Computed values

The neutral Nb vacancy (VNb) in Nb<sub>5</sub>AlSb<sub>2</sub> [I4/mcm] (site 4b at 0 0.5 0.25, Nb-rich) was studied in r²SCAN, where its formation energy without structural relaxation equals 1.80 eV and its change in total magnetic moment equals 0.0 Bohr magnetons.